Simulation summary

At the PBEsol+SOC level, an ErCoSi₂(001) slab (space group Cmcm) (3.9 Å thin film) shows a surface energy γ of 1.70 J m-2.
According to v2-sregTM, the (110) surface of Ir4Rh (space group I4/m) (12.8 Å film) has an electronic density of states near the Fermi level (within about 0.2 eV) of 1.198 states/eV per atom.
According to rev-vdW-DF2, a Hf₂Sn(001) slab (space group I4/mmm) (4.8 Å thin film) (remark: doubtful: it includes the strain energy of another functional's geometry) has a surface energy γ of 2.54 J m-2.
According to BEEF-vdW, V_Ca⁰ (11-fold site) in Ca₄Ni₃Bi₈ (space group P4̄m2) (30-atom supercell, elemental reference states) (remark: doubtful: it includes the strain energy of another functional's geometry) has a defect formation energy of 2.10 eV.
According to PBEsol+SOC, La_Ce in a sheet of CeH₂P₂O₆ (1 of 4 replaced) has a workfunction of 6.85 eV.
According to DFT-PBEsol, europium (space group P6₃/mmc) has an average v_F of 2.421 10⁵ m/s, a DOS spin polarization near E_F of 41.26 % and a largest atomic spin magnetic moment of 7.309 μ_B. In the lab, Eu (Im-3m) shows an ordered moment of 5.9 μB (for Eu, average atomic moment, neutron diffraction).
At the MACE-MPA-0 (machine-learned potential) level, MgCd2SSe2 (space group Cmc21) shows a B_0 of 44 GPa.
At the SCAN+rVV10 level, Sc_Mo in wolframite-type magnesium molybdate (1 of 4 replaced) shows a total spin magnetic moment of the cell of 3 μ_B and a largest atomic spin magnetic moment of 0.708 μ_B.
According to N12, the (11-20) surface of HfZr2MoC4 (space group R3m) (6.5 Å film) has a workfunction of 2.98 eV.
At the DFT-r2SCAN level, a Pt₂PdNi₆(100) slab (space group P4₂/mnm) (3.8 Å thin film) shows a workfunction of 4.57 eV.
At the rVV10 level, Seᵢ⁰ in ordered GeS₀.₂₅Se₀.₇₅ (space group Pm) (32-atom supercell, elemental reference states) shows a defect formation energy of 1.36 eV.
According to DFT-HSE06, Fe substituting for Ni (site 2 of 2) in α-NiMoO4 (space group C2/m) (1 in 4) (remark: doubtful) has a calculated widest band gap in the vicinity of the Fermi level of 1.740 eV. When undoped NiMoO4 (C2/m) is measured, the optical gap is 2.81 eV (powder, UV-Vis diffuse reflectance).
According to DFT-r2SCAN, CsK₂Cr₃Te₆ (space group C2/m) has a mean bond length at the Cs site for 12-fold coordination of 3.902 angstrom and a mean bond length at the K site for 12-fold coordination of 3.878 angstrom.
At the TM level, TaNbW2Co12 (space group Pmm2) shows an electronic density of states near the Fermi level (within about 0.4 eV) of 0.768 states/eV per atom, a DOS spin polarization near E_F of -11.65 % and a largest atomic spin magnetic moment of 0.588 μ_B.
According to DFT-HSE06, Co substituting for Rh in Rh2ZnGe (space group P4/mmm) (1 in 16) has an electronic density of states near the Fermi level (within about 0.4 eV) of 0.302 states/eV per atom.
At the SevenNet-l3i5 (machine-learned potential) level, Ti substituting for Zr in Zr3Mo3N4 (space group R32) (1 in 12) shows an energy of substitution of -0.28 eV.
According to DFT-PBEsol, a LaTa₂Ru₃(110) slab (space group P4/mmm) (8.9 Å thin film) has a workfunction of 3.77 eV.
At the PBEsol0 level, Al₂InSb₃ (space group Cmc2₁) shows a calculated E_g of 2.03 eV.
According to r2SCAN+rVV10+SOC, an Y₂Cu₂O₅(010) slab (space group C2/m) (5.8 Å thin film) has a surface energy γ of 1.50 J m-2.
According to DSH, N_O (next to 1 Se and 2 V) in H₂VSeO₅ (space group P1̄) (1 of 20 replaced) has a calculated HOMO-LUMO gap of 3.297 eV, a total spin magnetic moment of the cell of 3 μ_B and a largest atomic spin magnetic moment of 0.889 μ_B.
At the DFT-HSE06 level, V_Te⁰ (next to 3 Sb) in Sn₂Sb₂Te₅ (space group P3̄m1) (36-atom supercell, elemental reference states) (remark: doubtful: it includes the strain energy of another functional's geometry) shows a defect formation energy of 1.82 eV.
According to DFT-HSE06, ordered InP₀.₂₅As₀.₇₅ (space group R3̄m) (remark: doubtful: it includes the strain energy of another functional's geometry) has a formation enthalpy of -0.06 eV per atom.
According to SCAN, gamma′-TiCo₃ (remark: doubtful) has an electronic density of states near the Fermi level (within about 0.4 eV) of 0.590 states/eV per atom, a DOS spin polarization near E_F of -83.96 % and a largest atomic spin magnetic moment of 1.273 μ_B.
At the DFT-r2SCAN level, Zn_In (site 2 of 2) in ordered In₀.₃₇₅Ga₀.₆₂₅Sb (space group P4̄m2) (1 of 6 replaced) shows a lattice parameter a of 8.819 angstrom, a lattice constant c of 6.286 angstrom, a ⟨d⟩ from the doped site to its 4 NNs of 2.625 angstrom and a change in average atomic volume of -1.729 %.